First-principles data

[DFT-HSE06] HgGeS(11-20) surface (P3m1, trigonal), 7.1-Å-thick slab: electron affinity = 4.03 eV
[vdW-DF] MnMg2Cl6, nanosheet: electron affinity = 4.47 eV
[DFT-PBEsol] cotunnite HfO2(010) surface (Pnma, orthorhombic), 4.9-Å-thick slab: electron affinity = 2.99 eV [experimental value: HfO2 (phase not stated): electron affinity 2.5 eV]
[DFT-r2SCAN] MnMg4STe4(100) surface (I-4, tetragonal), 19.7-Å-thick slab: electron affinity = 3.83 eV